Simulation summary

| formula | symmetry | functional | largest screened d-shell local moment in the paramagnetic phase [μB] | max. d-shell μ_inst [μB] |
|---|---|---|---|---|
| tetragonal LaMnFeSi₂ | I4̄m2 | PBEsol+DMFT | 2.718 | 3.096 |
| rhombohedral La₂MnIr₃ | R3̄m | PBEsol+DMFT | 3.389 | 3.599 |
| rhombohedral Li₂MgCoF₆ | R3 | PBEsol+DMFT | 2.931 | 2.942 |
| bcc iron | - | PBEsol+DMFT | 1.630 | 2.270 |